First-principles data

Compound; Space group; Method; Calculated band gap [eV]
monoclinic Ba₄Mn₃PoP₈O₃₂; #12; r2SCAN+U; 1.60